La2Ir3PdSn4 (space group P-4m2) | r2SCAN meta-GGA | shortest Ir–Sn bond length: 2.58 Å | shortest Pd–Sn bond length: 2.65 Å | shortest La–Ir bond length: 3.46 Å
monoclinic Ba$_2$B$_6$O$_9$(OH)$_4$ (space group No. 4) | r2SCAN meta-GGA | shortest H–O bond length: 0.97 Å | shortest B–O bond length: 1.36 Å | shortest Ba–O bond length: 2.66 Å
monoclinic NaBaTaS$_4$ (space group No. 14) | r2SCAN+rVV10 | shortest Ta–S bond length: 2.26 Å | shortest Na–S bond length: 2.87 Å | shortest Ba–S bond length: 3.14 Å
Fr₅I₄Cl (space group Immm, #71) | r2SCAN+rVV10 | shortest Fr–Cl bond length: 3.58 Å | shortest Fr–I bond length: 3.86 Å
triclinic Hg$_2$OsF$_8$ (space group No. 2) | r2SCAN meta-GGA | shortest Os–F bond length: 1.89 Å | shortest Hg–F bond length: 2.27 Å
Tl2PbBr2F2 (space group I4/mmm) | r2SCAN+rVV10 | shortest Pb–F bond length: 2.37 Å | shortest Pb–Br bond length: 3.03 Å | shortest Tl–Br bond length: 3.19 Å
tetragonal RhPt$_3$Zn$_4$ (space group No. 123) | r2SCAN meta-GGA | shortest Pt–Zn bond length: 2.61 Å | shortest Rh–Zn bond length: 2.61 Å
triclinic Pb$_2$HgCrO$_6$ (space group No. 2) | r2SCAN+rVV10 | shortest Cr–O bond length: 1.64 Å | shortest Hg–O bond length: 1.99 Å | shortest Pb–O bond length: 2.25 Å
monoclinic HgO$_2$ (space group No. 12) | r2SCAN+rVV10 | nearest-neighbour spacing d(O–O): 1.46 Å | shortest Hg–O bond length: 2.06 Å
orthorhombic LuMnInSe$_3$ (space group No. 63) | r2SCAN+rVV10 | shortest Mn–Se bond length: 2.47 Å | shortest Lu–Se bond length: 2.81 Å | shortest In–Se bond length: 3.27 Å
tetragonal Ba$_2$Cu$_3$AlGe$_4$ (space group No. 115) | r2SCAN meta-GGA | shortest Cu–Ge bond length: 2.53 Å | shortest Al–Ge bond length: 2.61 Å | shortest Ba–Ge bond length: 3.34 Å
orthorhombic PdAu$_5$Zn$_6$ (space group No. 71) | r2SCAN meta-GGA | shortest Pd–Zn bond length: 2.66 Å | shortest Au–Zn bond length: 2.68 Å
Mg8IrSn2 (space group Immm) | r2SCAN meta-GGA | shortest Mg–Ir bond length: 2.61 Å | nearest-neighbour spacing d(Mg–Mg): 2.94 Å | shortest Mg–Sn bond length: 2.96 Å
triclinic HgGa$_2$Te$_3$Se (space group No. 1) | r2SCAN+rVV10 | shortest Ga–Se bond length: 2.43 Å | shortest Ga–Te bond length: 2.62 Å | shortest Hg–Se bond length: 2.72 Å
BaSr2Ca6 (space group P42/mnm) | r2SCAN meta-GGA | nearest-neighbour spacing d(Ca–Ca): 3.87 Å | shortest Sr–Ca bond length: 3.99 Å | shortest Ba–Sr bond length: 4.15 Å
triclinic AlSn$_4$Se$_6$ (space group No. 1) | r2SCAN+rVV10 | shortest Al–Se bond length: 2.35 Å | shortest Sn–Se bond length: 2.53 Å